Calculated properties

| formula | symmetry | case | method | remark | result |
|---|---|---|---|---|---|
| Heusler Au2InSc | - | - | r2SCAN | - | calculated density 12.02 g cm⁻³; signed distance to the hull of all other phases (positive above) 17 meV/atom; atomisation energy per atom 4.00 eV per atom; DOS at EF 0.43 per eV per atom |
| Sc4Sb3Te | Cmmm | - | r2SCAN+rVV10 | - | volume per atom 25.2 A^3/atom |
| Cu5Ti | F-43m | - | anisotropic Eliashberg theory in r2SCAN | - | anisotropic Eliashberg Tc (r2SCAN, with any spin-orbit correction) 7.7 K |
| LaCr3(BO3)4 | R32 | - | r2SCAN+U | without LO-TO splitting | maximum zone-center phonon frequency (no LO-TO splitting) 1343 1/cm |
| Pt2Te3 | R-3m | - | LDA | - | E_f -0.40 eV per atom |
| Cu3Ge5K2O14 | P-1 | - | r2SCAN+U+rVV10 | - | net magnetization 0.00 μB per atom |
| CaO6W2 | Pnma | - | HSE06 | - | calculated density 7.27 g cm⁻³; signed distance to the hull of all other phases (positive above) 107 meV/atom |
| PdB2O4 | I-42d | (321) surface | r2SCAN | may be polar | surface energy σ 1.32 J/m^2 |
| CsO6Te2 | R-3m | - | Boltzmann equation in r2SCAN | - | wave-like tunneling fraction of the lattice thermal conductivity at 300 K from the Boltzmann transport equation with r2SCAN 15.02 %; r2SCAN Boltzmann-transport lattice thermal conductivity anisotropy (highest/lowest direction) at 300 K 1.07; κ_lat along the lowest-conductivity axis (T = 300 K, BTE, r²SCAN) 2.43 W/mK; mean relative spectral width of the phonon modes at 300 K from Boltzmann transport theory at the r²SCAN level 2.48 %; r2SCAN direction-averaged lattice thermal conductivity κL at 300 K 2.55 W/mK |
| chalcopyrite As2MgSn | I-42d | - | ensemble Monte Carlo (on r2SCAN's valleys corrected by HSE06) | - | peak drift velocity vp of electrons 1.96 10⁷ cm/s; electron v_avg from x = 0 to 50 nm under an applied field of 100 kV/cm 4.49 10⁷ cm/s; electron drift velocity at 100 kV/cm 0.52 10⁷ cm/s |
| AgBSe2 | I-42d | - | r2SCANh | - | static dielectric constant 9.7 |
| Ca2P3Pd6 | P-62m | - | phonons alone in r2SCAN, at 300 K | - | electron λ_mfp (300 K, r2SCAN, any SOC correction applied) 11.6 nm; resistivity due to phonon scattering at 300 K, calculated with the r2SCAN functional and any correction for spin-orbit interaction 26.56 μΩ·cm |
| CuLiSr | Pnma | - | r2SCAN | - | volume per atom 25.0 A^3/atom |
| AsPr3Se2 | Immm | - | r2SCAN | - | calculated density 6.55 g cm⁻³; signed distance to the hull of all other phases (positive above) -2 meV/atom; DOS at EF 0.39 per eV per atom |
| (CH3NH3)2ZnCl4 | Cmce | - | HSE06+D3 | - | E_f -0.61 eV per atom |
| Nb2O9Sr4 | P63/m | - | r2SCANh | without LO-TO splitting | maximum zone-center phonon frequency (no LO-TO splitting) 819 1/cm |
| AgZnGaTe3 | Cm | - | r2SCAN | - | bulk elastic modulus 47 GPa |
| Cd2S4Si | I-4 | (103) facet | r2SCAN+rVV10 | may be polar | surface energy σ 0.76 J/m^2 |
| GaMn7N2 | P4/mmm | - | r2SCAN+DMFT at 600 K with no U on the anions and a fixed double counting | - | DMFT luminous transmittance of a 10 nm thick metallic film 26 %; Eg from paramagnetic DMFT optics 0.0 eV; DMFT optical spectral weight below 0.5 eV relative to band theory 56 %; absorption coefficient at a wavelength of 5000 nm from dynamical mean-field theory 21.2 per μm; reflectivity at 5000 nm (DMFT) 79 %; flat-surface solar absorptivity calculated by DMFT 43.9 % |
| Ba5O12Pa3 | P-62m | temperature: 300, grain: 20 | Boltzmann equation in PET-OMat, on a structure that the potential relaxed and DFT didn't | - | mode-averaged relative phonon linewidth ⟨Γ/ω⟩ (MLFF + BTE, 300 K) 3.37 %; proportion of lattice thermal conductivity due to interband phonon tunnelling at 300 K (Boltzmann transport, machine-learned interatomic potential) 11.64 %; proportion of heat-carrying phonon scattering due to 4-phonon interactions at 300 K (Peierls-Boltzmann equation, machine-learning force field) 4.7 %; phonon mean free path at 50% cumulative lattice thermal conductivity at 300 K (BTE, machine-learning potential) 13.4 nm |
| P4SSc5 | I4/m | - | phonons alone in r2SCAN, at 300 K | - | electron MFP at 300 K from r²SCAN 18.7 nm |
| InPrSe5Sr2 | Cmc21 | - | HSE06 | 4f levels left out | calculated electronic band gap 2.12 eV |
| D019 Mg0.25Cd0.75 | P63/mmc | - | r2SCAN | - | calculated density 7.14 g cm⁻³; signed distance to the hull of all other phases (positive above) -4 meV/atom; atomisation energy per atom 1.29 eV per atom; DOS at EF 0.28 per eV per atom |
| Ga2CrTe4 | P-3m1 | - | r2SCAN | the magnetic order is undecided | net magnetization 0.54 μB per atom |
| LaNi4Pt | Cmmm | (041) surface | r2SCAN | - | surface energy σ 1.88 J/m^2 |
| Sc4SiTe3 | R-3m | - | r2SCAN | - | calculated electronic band gap 0.00 eV |
| Ga2GeSe | I-42d | (112) facet | r2SCAN+rVV10 | - | surface energy σ 0.88 J/m^2 |
| CN7Ti8 | Fm-3m | - | r2SCAN | - | shear modulus μ 205 GPa; E-modulus 498 GPa |
| inverse spinel FeGa2O4 | Imma | - | HSE06 | - | Λ50 at 300 K (phonon BTE, HSE06) 118.6 nm; four-phonon scattering fraction for heat-carrying phonons at 300 K (BTE, HSE06) 3.6 % |
| GaO6Sc3 | Cmc21 | - | DD-r2SCANH with spin-orbit coupling | - | calculated electronic band gap 6.75 eV |
| GeLa2Pt | P21/m | - | r2SCAN | - | calculated density 8.46 g cm⁻³; signed distance to the hull of all other phases (positive above) 36 meV/atom; atomisation energy per atom 5.45 eV per atom; DOS at EF 0.31 per eV per atom |
| Mg2S3Zn | Cmc21 | - | r2SCAN+rVV10 | - | volume per atom 21.4 A^3/atom |